DFT results

rev-vdW-DF2 run on clean (1-102) facet of α-phase Al₂O₃, ordered monolayer of the sulfonic acid C6H6O3S (R-SO3H → RSO3* + H*, R = phenyl, H* on a surface anion), 2.74 molecules/nm², 2 per cell (remark: this kind of calculation missed its lab check; such tilts were far too large) finished: mean tilt of the tails from the surface normal = 56 degrees
rev-vdW-DF2 run on theta-TaN(0001) terminated by Ta, ordered monolayer of the carboxylic acid C5H10O2 (R-COOH → RCOO* + ½ H2, R = butyl), 5.38 molecules/nm², 2 per cell (remark: this kind of calculation missed its lab check; such tilts were far too large; a carboxylate has bent over, and binds through its carbon too) finished: mean tilt of the tails from the surface normal = 30.5 degrees
rev-vdW-DF2 run on uncoated rutile-phase GeO₂(110), ordered monolayer of the amine C4H11N (R-NH2 → RNH2*, R = butyl), 3.74 molecules/nm², 2 per cell (remark: this kind of calculation missed its lab check; sensitive to the slab's thickness; such tilts were far too large) finished: mean tilt of the tails from the surface normal = 50 degrees
rev-vdW-DF2 run on adsorbate-free Ru(0001) surface, ordered monolayer of C6H6O (R-OH → RO* + ½ H2, R = phenyl), 3.97 molecules/nm², 2 per cell (remark: this kind of calculation missed its lab check; such tilts were far too large; a ring has leant over, and binds through its carbons) finished: mean tilt of the tails from the surface normal = 63.5 degrees
rev-vdW-DF2 run on β-Si3N4(0001) with 6.0 OH and 6.0 NH per nm², ordered monolayer of the silanetriol C6H3F5O3Si (O-H* + R-Si(OH)3 → O-Si(OH)2R* + H2O, R = pentafluorophenyl), 4 molecules per nm², 2 per cell (remark: this kind of calculation missed its lab check; such tilts were far too large; the silanes aren't cross-linked) finished: mean tilt of the tails from the surface normal = 28 degrees
rev-vdW-DF2 run on bare CoSi2(111), ending in a Si-Co-Si trilayer, ordered monolayer of the carboxylic acid C9H18O2 (R-COOH → RCOO* + ½ H2, R = octyl), 4.1 molecules/nm², 2 per cell (remark: this kind of calculation missed its lab check; such tilts were far too large) finished: mean tilt of the tails from the surface normal = 41 degrees
rev-vdW-DF2 run on adsorbate-free Cu(100) surface, ordered monolayer of the sulfonic acid C6H6O3S (R-SO3H → RSO3* + ½ H2, R = phenyl), 3.94 molecules/nm², 2 per cell (remark: this kind of calculation missed its lab check; such tilts were far too large) finished: mean tilt of the tails from the surface normal = 11 degrees
rev-vdW-DF2 run on adsorbate-free Au(111) surface, ordered monolayer of the phosphonic acid C6H2F5O3P (R-PO(OH)2 → RPO3H* + ½ H2, R = pentafluorophenyl), 3.92 molecules/nm², 2 per cell (remark: this kind of calculation missed its lab check; such tilts were far too large; without the herringbone reconstruction) finished: mean tilt of the tails from the surface normal = 12.5 degrees
rev-vdW-DF2 run on adsorbate-free Nb(110) surface, ordered monolayer of the phosphonic acid C18H39O3P (R-PO(OH)2 → RPO3H* + ½ H2, R = octadecyl), 5.21 molecules/nm², 2 per cell (remark: this kind of calculation missed its lab check; such tilts were far too large) finished: mean tilt of the tails from the surface normal = 26 degrees
rev-vdW-DF2 run on uncoated rutile-phase SnO₂(110), ordered monolayer of the phosphonic acid C12H27O3P (R-PO(OH)2 → RPO3H* + H*, R = dodecyl, H* on a surface anion), 4.66 molecules/nm², 2 per cell (remark: this kind of calculation missed its lab check; sensitive to the slab's thickness; such tilts were far too large; not every molecule is bonded to the surface) finished: mean tilt of the tails from the surface normal = 37 degrees
rev-vdW-DF2 run on clean wurtzite ZnO(10-10) slab, ordered monolayer of the carboxylic acid C12H25NO2 (R-COOH → RCOO* + H*, R = 11-aminoundecyl, H* on a surface anion), 4.47 molecules/nm², 3 per cell (remark: this kind of calculation missed its lab check; such tilts were far too large) finished: mean tilt of the tails from the surface normal = 37 degrees